Q: What does LDA give for YTlPbI6 (P312)?
A: The heat of formation is -1.29 eV per atom.

Q: What does PET-OMAD-S (machine-learned potential) give for AgLaSrSe3 (#63)?
A: The heat of formation is -1.52 eV per atom.

Task: estimate the vdW-DF-cx result for ScYO4 (Cm) (remark: doubtful: it includes the strain energy of another functional's geometry).
Answer: heat of formation -3.19 eV per atom

Q: What does BEEF-vdW give for Ni8MoCr (#83)?
A: The heat of formation is -0.03 eV per atom.

Task: estimate the MS-B86bl result for Pt3S4Se2 (#12) (remark: doubtful: it includes the strain energy of another functional's geometry).
Answer: heat of formation -0.28 eV per atom

Q: What does r2SCAN give for NbCrBa2S6 (#225) (remark: not the ground state)?
A: The heat of formation is -1.61 eV per atom.

Task: estimate the HSE06 result for WNbCSn (#187).
Answer: heat of formation -0.14 eV per atom

Task: estimate the HSE06+D3(BJ) result for SiGe3S4Se4 (#1).
Answer: heat of formation -0.46 eV per atom

Task: estimate the optB88-vdW result for GaPd2Sc (#123).
Answer: heat of formation -0.77 eV per atom

Q: What does optB88-vdW give for Al4P3As (#166) (remark: doubtful: it includes the strain energy of another functional's geometry)?
A: The heat of formation is -0.37 eV per atom.

Task: estimate the MACE-MPA-0 (machine-learned potential) result for CaB2TiO6 (#167).
Answer: heat of formation -2.96 eV per atom

Q: What does HSE06 give for LaAuIn5 (P4/mmm)?
A: The heat of formation is -0.43 eV per atom.

Q: What does r²SCAN+D3(BJ)-ATM+SOC give for In4Al3Sb7 (R3m)?
A: The heat of formation is -0.21 eV per atom.

Task: estimate the optB88-vdW result for Ge3Pb3C2 (#160) (remark: doubtful: it includes the strain energy of another functional's geometry).
Answer: heat of formation 0.59 eV per atom

Task: estimate the PET-OMAD-S+D3(BJ) (machine-learned potential) result for CsRb2Au3Sb2 (R-3m).
Answer: heat of formation -0.39 eV per atom

Q: What does PET-OMAD-S (machine-learned potential) give for TiAg2 (P6/mmm)?
A: The heat of formation is 0.03 eV per atom.